Simulation summary

Q: What does r²SCAN give for Ni₁₂In₂AlGa (I4/mmm)?
A: The magnetic moment is 0.21 μB/atom.

Q: What does r²SCAN give for La₂CdPtO₆ (R-3) (under uniaxial strain of +2.4% in the [1-100] direction)?
A: The cell volume per atom is 13.8 A^3/atom.

Task: estimate the HSE06 result for ScInPbCl₆ (P312).
Answer: lattice parameter a 7.126 Å, c 6.767 Å, mass per unit volume 3.235 g/cm3, average nearest-neighbour interatomic distance 2.632 Å, shortest center-to-vertex distance in the Sc coordination polyhedron 2.505 Å and longest Sc–neighbour distance in the first coordination sphere 2.505 Å

Q: What does vdW-DF-cx give for La₃RuSn (Pm-3m) (at 4 GPa)?
A: The density of states within about 0.2 eV of the Fermi energy is 0.561 states/eV per atom.

Task: estimate the LDA result for C₅H₈NO₃PS (P2₁/c) (at 1.5 GPa) (remark: doubtful).
Answer: harmonic average of the effective mass of holes over crystal directions 3.895 m_e

Task: estimate the HSE06 result for V₄CdO₁₀ (Amm2) (uniaxial ε_[001] = +1.5%, ε_⊥ = 0) (remark: doubtful).
Answer: computed E_g 1.63 eV

Task: estimate the PBEsol result for Sr₂Hg₃ZnGa₄ (P-4m2).
Answer: heat of formation -0.39 eV atom⁻¹

Q: What does r2SCAN+rVV10 give for VNi₂Al (P4/mmm) (biaxially strained by +1% in the (001) plane)?
A: The cell volume per atom is 11.7 A^3/atom.

Task: estimate the PBEsol result for Cs₃SbO₄ (Imm2) (remark: doubtful).
Answer: harmonic average of the effective mass of holes over crystal directions 3.556 m_e

Task: estimate the SevenNet-l3i5 (machine-learned potential) result for Sc₄GaSeS₂ (P2/m).
Answer: heat of formation -1.50 eV atom⁻¹

Task: estimate the r2SCAN+D3(BJ) result for MgAs₄Se₈ (C2/m) (remark: doubtful: the cells may differ in a second way, such as a distortion that only some of them made, so their differences needn't come from the stated change).
Answer: density of states within about 0.4 eV of the Fermi energy 0.277 states/eV per atom

Task: estimate the r2SCAN+rVV10 result for Cd₃Se₂Te (P-3m1).
Answer: density of states within about 0.2 eV of the Fermi energy 0.173 states/eV per atom, G_H 29.65 GPa, VRH-averaged elastic modulus E 77.50 GPa, Hill-averaged Poisson ratio 0.307, longitudinal acoustic velocity (polycrystalline average) 3.882 km/s and polycrystalline shear wave velocity 2.050 km/s

Q: What does EAM (force field) give for CoNi₂Pd₂ (I4/mmm)?
A: The G_H is 52.49 GPa, the VRH-averaged elastic modulus E is 142.1 GPa, the c11 is 251.8 GPa, the c12 is 98.41 GPa, the c13 is 144.6 GPa and the c33 is 182.3 GPa.

Q: What does HSE06 give for Ge2TeS3 (C2) (-0.5% uniaxial strain along [010])?
A: The lattice parameter a is 10.78 Å, the unit-cell parameter b is 5.759 Å, the c is 6.149 Å, the mass per unit volume is 3.700 g/cm3, the average nearest-neighbour interatomic distance is 2.287 Å and the shortest center-to-vertex distance in the Ge coordination polyhedron is 2.231 Å.

Q: What does HSEsol give for C₇H₇ClN₂S (P-1) (at 2 GPa) (remark: doubtful)?
A: The harmonic average of the effective mass of holes over crystal directions is 2.203 m_e.

Task: estimate the LDA result for HfZrIr2Co2In2 (P-4m2) (-2.4% biaxial strain in the (001) plane, other dimensions held).
Answer: ⟨σ_∥⟩ (tension positive) -10.87 GPa

Task: estimate the SCAN+rVV10 result for YAgSe2 (C2/m) (-3% biaxial strain in the (100) plane).
Answer: electron band mass 0.66 m_e

Q: What does PBEsol give for Mg4Rh8Al3Si (Pm-3m) (remark: doubtful)?
A: The density of states within about 0.4 eV of the Fermi energy is 0.264 states/eV per atom.

Q: What does r²SCAN give for MgNi₂Al (Fm-3m)?
A: The heat of formation is -0.40 eV atom⁻¹.

Q: What does MACE-MPA-0 (machine-learned potential) give for Hf₂SnSiO₈ (Cmm2)?
A: The G_H is 106.3 GPa, the VRH-averaged elastic modulus E is 271.8 GPa, the Hill-averaged Poisson ratio is 0.279, the longitudinal acoustic velocity (polycrystalline average) is 6.713 km/s, the polycrystalline shear wave velocity is 3.718 km/s and the θ_D from elastic constants is 548.4 K.

Task: estimate the PET-OMat-S (machine-learned potential) result for Ba₃Sc₂Cr₂As₂O₅ (I4/mmm) (biaxially strained by -1% in the (100) plane).
Answer: cell volume per atom 17.9 A^3/atom

Task: estimate the LC-ωPBE result for BiPO4 (I41/amd).
Answer: computed E_g 11.12 eV
Experimentally, BiPO4 (phase not stated) has a band gap of 3.85 eV.

Task: estimate the LDA result for pyrite-type GeN₂ (under uniaxial strain of -3% in the [111] direction).
Answer: harmonic average of the effective mass of holes over crystal directions 0.487 m_e

Task: estimate the SevenNet-0+D3(BJ) (machine-learned potential) result for cinnabar cadmium(II) telluride (P3₁21) (strained +4.5% in shear between [11-20] and [1-100]).
Answer: strain energy 2.352 meV atom⁻¹ and shear stress 0.527 GPa